Computed values

Q: What does r2SCAN-L give for CaAuZn3 (space group Cmcm)?
A: The mean density of states in a window of roughly ±0.2 eV centred on EF is 0.432 states/eV per atom.

Q: What does r2SCAN give for a Zr substitutional on Hf (ZrHf) in Ni6HfSb (space group P4/mmm) (sublattice concentration 1/4)?
A: The unit cell dimension a is 3.705 angstrom, the lattice constant c is 7.346 angstrom, the mean dopant–neighbour distance over the 12 closest atoms is 2.622 angstrom and the atomic volume change ΔΩ/Ω0 is 0.227 %.

Task: estimate the HSE06 result for a Fe substitutional on Al (FeAl) in Al2CuNi (space group Fm-3m) (sublattice concentration 1/16).
Answer: mean density of states in a window of roughly ±0.4 eV centred on EF 0.215 states/eV per atom, spin polarization P close to the Fermi level -8.80 %, total magnetization of the cell 3.72 Bohr magnetons and highest spin moment of any atom 3.337 Bohr magnetons

Q: What does r2SCAN give for the (10-10) surface plane of AlNiGd (space group P-62m) (5.9 Å slab)?
A: The mean density of states in a window of roughly ±0.2 eV centred on EF is 0.759 states/eV per atom, the spin polarization P close to the Fermi level is 20.15 % and the highest spin moment of any atom is 7.202 Bohr magnetons.